DFT results

| Crystal | Space group | Functional | Remark | Highest phonon wavenumber at q = 0 (without LO–TO splitting) [cm-1] |
|---|---|---|---|---|
| tetragonal BeMgSn2As4 | No. 82 | DFT (PBEsol) | without LO-TO splitting | 496 |